Simulation summary

[HISS] Cs2K2HgSb2 (R-3m): computed band gap = 1.45 eV
[HSEsol] Ti3MoGa2 (P4/mmm): computed band gap = 0.00 eV
[WC] scheelite-type lutetium vanadate (I4_1/a), (101) facet, 13.5 Å film: computed band gap = 2.89 eV; vs experiment: bulk LuVO4 (I41/amd): band gap 3.8 eV (single crystal)
[vdW-DF3-opt2] Sr2Rh3Sb4 (Fmmm), (001) facet, 13.3 Å film: computed band gap = 0.00 eV
[r2SCAN] W5Mo (C2/m), (110) facet, 6.0 Å film: computed band gap = 0.00 eV
[r2SCAN+D3(BJ)] HfTeSe4 (P2/m), atomically thin sheet, 3 layers: computed band gap = 1.11 eV
[r2SCAN] Sn2GeSe6 (C2/m), sheet, 2 layers: computed band gap = 0.59 eV
[rev-vdW-DF2] TiSnS3Se (Pm), atomically thin sheet, 1 layer: computed band gap = 0.51 eV
[GW (G0W0 from HSE06)] GaAlSe3 (Cc): computed band gap = 3.10 eV
[HSE06] La3Pd2Sn4 (C2/m), (010) facet, 9.4 Å film: computed band gap = 0.00 eV
[HSE06] AgTl2CrCl6 (C2/m), (010) facet, 13.8 Å film: computed band gap = 2.82 eV
[PBEsol] FrLuS2 (P63/mmc), (11-20) surface, 7.9 Å film: computed band gap = 2.30 eV
[HSE03] TaCo3 (P6_3/mmc), (0001) facet, 6.2 Å film: computed band gap = 0.00 eV
[SOGGA] TiNi4P2 (P4_2/mnm), (001) facet, 3.5 Å film: computed band gap = 0.00 eV
[HSEsol] CsSe3 (P-1): computed band gap = 1.93 eV
[HSE06] Ta4WRu, (110) film, about 9 Å thick, with Os for the outermost Ru: computed band gap = 0.00 eV
[LC-ωPBE] Fr4Mg2SeS3 (Cm): computed band gap = 7.77 eV
[TM] calcium zirconium trioxide (CaZrO3) (I4/mcm): computed band gap = 3.81 eV
[HSE06] VMoGe4 (Cmme): computed band gap = 0.00 eV
[HSE06] Pt3Zn2 (R-3m), (10-11) facet, 7.3 Å film: computed band gap = 0.00 eV
[HSE06] LaRuCoB2 (I-4m2): computed band gap = 0.00 eV
[HSE06+D3(BJ)] Nb3Se2 (I4/mmm), atomically thin sheet, 3 layers: computed band gap = 0.00 eV
[HSE06] MgSc3In2 (P-3m1), (10-10) facet, 8.6 Å film: computed band gap = 0.00 eV
[LDA] ordered W0.5Mo0.5O3 (Pm), atomically thin sheet, 2 layers: computed band gap = 0.77 eV
[HSE06+D3(BJ)] HfSTe (P3m1), atomically thin sheet, 1 layer: computed band gap = 0.49 eV
[PBEsol] Au3Cu, slab cut parallel to the (0001) plane, about 12 Å thick ({0001} on the underlying hexagonal axes), with Pd for the outermost Au: computed band gap = 0.00 eV
[optB88-vdW] InGaSTe (R3m), atomically thin sheet, 1 layer: computed band gap = 1.54 eV
[HSE06] HfMoAs (P-62m): computed band gap = 0.00 eV
[HSE06] BaIr2Sn2 (I4/mmm): computed band gap = 0.00 eV
[BEEF-vdW] CuZn2P2O8 (P-1), (001) facet, 12.3 Å film: computed band gap = 0.88 eV
[LAK] In4Bi3Sb (P-43m): computed band gap = 0.00 eV
[PBEsol] NaCl-type plutonium selenide: computed band gap = 0.00 eV